Calculated properties

DFT-r2SCAN predicts that a dilute solid solution of manganese in Hf2Ga3 (Fdd2) (remark: it replaces Ga; with a chemical potential of -0.39 eV for the replaced atom) has a heat of solution from its element of 0.13 eV.
DFT-r2SCAN gives a dilute solid solution of arsenic in V3GeN (Cmcm) (remark: it replaces Ge; with a chemical potential of -0.23 eV for the replaced atom) a heat of solution from its element of -0.52 eV.
DFT-r2SCAN gives a dilute solid solution of silicon in V3GeC (Cmcm) (remark: it replaces Ge; with a chemical potential of -0.7 eV for the replaced atom) a heat of solution from its element of -1.14 eV.
DFT-r2SCAN gives a dilute solid solution of antimony in Co2AlSi2 (P-3m1) (remark: it replaces Si; with a chemical potential of -0.2 eV for the replaced atom) a heat of solution from its element of 1.55 eV.
DFT-r2SCAN predicts that a dilute oxygen dopant on a boron site (OB) in YNi12B6 (R-3m) (remark: with a chemical potential of -0.95 eV for the replaced atom) has a heat of solution from its element of -1.33 eV.
DFT-r2SCAN predicts that a dilute solid solution of silicon in face-centered cubic Ag (remark: it replaces Ag) has a heat of solution from its element of 0.83 eV, a heat of solution at saturation of 0.83 eV, a change of volume of -2.7 Å³ per solute atom and a strongest binding with a neighbouring vacancy of 0.11 eV.
DFT-r2SCAN predicts that a dilute solid solution of zirconium in TiAl3 (I4/mmm) (remark: it replaces Ti; with a chemical potential of -1.75 eV for the replaced atom) has a heat of solution from its element of -1.91 eV.
DFT-r2SCAN predicts that a dilute solid solution of tin in C1b MnAuSb (remark: it replaces Sb; with a chemical potential of 0.0 eV for the replaced atom) has a heat of solution from its element of -0.37 eV.
DFT-r2SCAN predicts that a dilute oxygen dopant on a nitrogen site (ON) in Ti3ZnN (Pm-3m) (remark: with a chemical potential of -4.36 eV for the replaced atom) has a heat of solution from its element of -5.68 eV.
DFT-r2SCAN gives a dilute Al solute in Pd2Si (P-62m) (remark: it replaces Si; with a chemical potential of -1.28 eV for the replaced atom) a heat of solution from its element of -1.76 eV.
DFT-r2SCAN gives a dilute boron dopant on a silicon site (B(Si)) in A15 V3Si (Pm-3n) (remark: with a chemical potential of -1.87 eV for the replaced atom) a heat of solution from its element of -0.12 eV.
DFT-r2SCAN predicts that a dilute solid solution of aluminum in Zr3CuO (Cmcm) (remark: it replaces Cu; with a chemical potential of -0.34 eV for the replaced atom) has a heat of solution from its element of -0.81 eV.
DFT-r2SCAN gives a dilute solid solution of copper in DyNi2Ga3 (P6/mmm) (remark: it replaces Ga; with a chemical potential of -0.51 eV for the replaced atom) a heat of solution from its element of -0.18 eV.
DFT-r2SCAN gives a dilute solid solution of sulfur in YMg2Cu9 (P6_3/mmc) (remark: it replaces Cu; with a chemical potential of -0.1 eV for the replaced atom) a heat of solution from its element of -1.28 eV.
DFT-r2SCAN gives a dilute solid solution of titanium in Nb4AlC3 MAX phase (remark: it replaces Nb; with a chemical potential of -0.44 eV for the replaced atom) a heat of solution from its element of -1.42 eV.
DFT-r2SCAN predicts that a dilute solid solution of phosphorus in La2Zn6Ge3 (P-62m) (remark: it replaces Ge; with a chemical potential of -0.32 eV for the replaced atom) has a heat of solution from its element of -0.57 eV.
DFT-r2SCAN predicts that a dilute solid solution of gallium in Ir3Si4 (Pnma) (remark: it replaces Si; with a chemical potential of -0.45 eV for the replaced atom) has a heat of solution from its element of -0.53 eV.
DFT-r2SCAN predicts that a dilute solid solution of arsenic in hexagonal Pd2Ge (remark: it replaces Ge; with a chemical potential of -1.15 eV for the replaced atom) has a heat of solution from its element of -0.89 eV.
DFT-r2SCAN gives a dilute solid solution of barium in beta-CoGa (remark: it replaces Ga; with a chemical potential of -0.38 eV for the replaced atom) a heat of solution from its element of 5.73 eV.
DFT-r2SCAN predicts that a dilute solid solution of tin in MnFe6Ga6 (Immm) (remark: it replaces Ga; with a chemical potential of -0.14 eV for the replaced atom) has a heat of solution from its element of 0.47 eV.
DFT-r2SCAN gives a dilute S solute in B2 RuAl (Pm-3m) (remark: it replaces Al; with a chemical potential of -1.42 eV for the replaced atom) a heat of solution from its element of -0.14 eV.
DFT-r2SCAN predicts that a dilute solid solution of ruthenium in AlB2-type TaB2 (P6/mmm) (remark: it replaces Ta; with a chemical potential of -1.32 eV for the replaced atom) has a heat of solution from its element of 0.89 eV.
r2SCAN+rVV10 gives a dilute solid solution of silicon in antiperovskite Ba3SnO (remark: it replaces Sn; with a chemical potential of -2.71 eV for the replaced atom) a heat of solution from its element of -1.37 eV.
DFT-r2SCAN gives a dilute Sn solute in YbPdIn2 (Cmcm) (remark: it replaces In; with a chemical potential of -0.42 eV for the replaced atom) a heat of solution from its element of -0.42 eV.
DFT-r2SCAN gives a dilute solid solution of arsenic in C40 NbSi2 (P6_222) (remark: it replaces Si; with a chemical potential of -0.3 eV for the replaced atom) a heat of solution from its element of 0.03 eV.
DFT-r2SCAN predicts that a dilute solid solution of copper in full-Heusler Co2MnAl (remark: it replaces Co; with a chemical potential of -0.07 eV for the replaced atom) has a heat of solution from its element of -0.17 eV.
DFT-r2SCAN gives a dilute Cu solute in Y3Mg7Ru (P63/mmc) (remark: it replaces Ru; with a chemical potential of -0.75 eV for the replaced atom) a heat of solution from its element of -0.01 eV.
DFT-r2SCAN predicts that a dilute solid solution of rhodium in W (Im-3m) (remark: it replaces W) has a heat of solution from its element of 1.08 eV, a heat of solution at saturation of 1.48 eV, a change of volume of -1.5 Å³ per solute atom and a strongest binding with a neighbouring vacancy of 0.67 eV.
DFT-r2SCAN gives a dilute nitrogen dopant on an oxygen site (NO) in Ru7IrO16 (Immm) (remark: with a chemical potential of -1.46 eV for the replaced atom) a heat of solution from its element of 0.97 eV.
DFT-r2SCAN predicts that a dilute solid solution of copper in CaPdIn2 (Cmcm) (remark: it replaces Pd; with a chemical potential of -1.08 eV for the replaced atom) has a heat of solution from its element of 0.15 eV.
DFT-r2SCAN gives a dilute B solute on Ge's site in BaAu3Ge (P4/nmm) (remark: with a chemical potential of -0.31 eV for the replaced atom) a heat of solution from its element of 1.09 eV.
DFT-r2SCAN predicts that a dilute solid solution of aluminum in tetragonal Mo5Si3 (remark: it replaces Si; with a chemical potential of -0.75 eV for the replaced atom) has a heat of solution from its element of -0.23 eV.